Simulation summary

TiBe2C2 (space group P-3m1), interstitial H by r2SCAN => binding energy of one added H atom -1.30 eV, volume that one added H atom takes up 2.8 Å³, change of the cell's net moment with one H atom added 0.00 μB
rhombohedral CaNd2Pt2 (space group No. 148), H interstitial defect (H_{i}) by r2SCAN (remark: 4f moments left out) => binding energy of one added H atom 0.83 eV, volume that one added H atom takes up -4.6 Å³, change of the cell's net moment with one H atom added 0.00 μB
hexagonal Pt2PbSn (space group No. 187), H interstitial defect (H_{i}) by PBEsol => binding energy of one added H atom -0.58 eV, volume that one added H atom takes up 6.5 Å³, change of the cell's net moment with one H atom added 0.00 μB
cubic PrB6 (space group No. 221), H interstitial defect (H_{i}) by r2SCAN (remark: 4f moments left out) => binding energy of one added H atom -1.58 eV, volume that one added H atom takes up 3.4 Å³, change of the cell's net moment with one H atom added 0.00 μB
tetragonal TiTaC2 (space group No. 123), H interstitial defect (H_{i}) by r2SCAN => binding energy of one added H atom -1.48 eV, volume that one added H atom takes up 2.9 Å³, change of the cell's net moment with one H atom added 0.00 μB
orthorhombic Ti2Os3Si (space group No. 65), H interstitial defect (H_{i}) by r2SCAN => binding energy of one added H atom -0.86 eV, volume that one added H atom takes up 2.9 Å³, change of the cell's net moment with one H atom added 0.00 μB
rhombohedral TbYSb2 (space group No. 166), H interstitial defect (H_{i}) by r2SCAN+rVV10 (remark: in a cell of 12 atoms) => binding energy of one added H atom -0.96 eV, volume that one added H atom takes up 1.3 Å³
CoRhGa2 (space group P4/mmm), interstitial H by r2SCAN => binding energy of one added H atom -0.84 eV, volume that one added H atom takes up 3.9 Å³, change of the cell's net moment with one H atom added 0.00 μB
tetragonal Tl4PbTe3 (space group No. 140), H interstitial defect (H_{i}) by r2SCAN+rVV10 (remark: may include the filling of a band) => binding energy of one added H atom -1.31 eV
WNiB (space group Pnma), interstitial H by PBEsol => binding energy of one added H atom -0.91 eV, volume that one added H atom takes up 2.4 Å³, change of the cell's net moment with one H atom added 0.00 μB
monoclinic Y3NiPd (space group No. 12), H interstitial defect (H_{i}) by r2SCAN => binding energy of one added H atom 1.02 eV, volume that one added H atom takes up 1.5 Å³, change of the cell's net moment with one H atom added -0.74 μB
cubic ordered Ba0.5Sr0.5Bi3 (space group No. 225), H interstitial defect (H_{i}) by r2SCAN+rVV10 => binding energy of one added H atom -0.70 eV, volume that one added H atom takes up 8.5 Å³, change of the cell's net moment with one H atom added 0.00 μB
monoclinic La2Pd (space group No. 12), H interstitial defect (H_{i}) by r2SCAN => binding energy of one added H atom 0.98 eV, volume that one added H atom takes up 3.9 Å³, change of the cell's net moment with one H atom added -0.60 μB
tetragonal CaNi4B4 (space group No. 86), H interstitial defect (H_{i}) by r2SCAN => binding energy of one added H atom -0.42 eV, volume that one added H atom takes up 2.8 Å³, change of the cell's net moment with one H atom added 0.00 μB
tetragonal Ta5C4N (space group No. 87), H interstitial defect (H_{i}) by r2SCAN => binding energy of one added H atom -2.28 eV, volume that one added H atom takes up 3.6 Å³, change of the cell's net moment with one H atom added 0.00 μB
monoclinic TmTaO4 (space group No. 13), H interstitial defect (H_{i}) by r2SCAN (remark: 4f moments left out) => binding energy of one added H atom -2.29 eV, volume that one added H atom takes up 5.9 Å³, change of the cell's net moment with one H atom added 1 μB
hexagonal MgGa2N2 (space group No. 194), H interstitial defect (H_{i}) by r2SCAN (remark: may include the filling of a band) => binding energy of one added H atom -1.78 eV
tetragonal In4SbTe3 (space group No. 139), H interstitial defect (H_{i}) by r2SCAN+rVV10 => binding energy of one added H atom -0.73 eV, volume that one added H atom takes up 10.3 Å³, change of the cell's net moment with one H atom added 0.00 μB
hexagonal SrRh6As4 (space group No. 187), H interstitial defect (H_{i}) by r2SCAN => binding energy of one added H atom -0.75 eV, volume that one added H atom takes up 4.7 Å³, change of the cell's net moment with one H atom added 0.00 μB
cubic Ni2ZnSi (space group No. 225), H interstitial defect (H_{i}) by r2SCAN => binding energy of one added H atom -1.08 eV, volume that one added H atom takes up 11.3 Å³, change of the cell's net moment with one H atom added 0.00 μB
Tb2ScNi2 (space group R-3), interstitial H by r2SCAN (remark: 4f moments left out) => binding energy of one added H atom 1.01 eV, volume that one added H atom takes up -1.5 Å³, change of the cell's net moment with one H atom added 0.00 μB
orthorhombic Ti2VN3 (space group No. 62), H interstitial defect (H_{i}) by r2SCAN => binding energy of one added H atom -2.25 eV, volume that one added H atom takes up 3.9 Å³, change of the cell's net moment with one H atom added 0.37 μB
Zn2SiO4 (space group I-42d), interstitial H by r2SCAN (remark: in a cell of 28 atoms) => binding energy of one added H atom -2.14 eV, volume that one added H atom takes up 10.2 Å³
trigonal Na3Fe2Co10As36 (space group No. 147), H interstitial defect (H_{i}) by r2SCAN => binding energy of one added H atom -1.01 eV, volume that one added H atom takes up 4.8 Å³, change of the cell's net moment with one H atom added 1.19 μB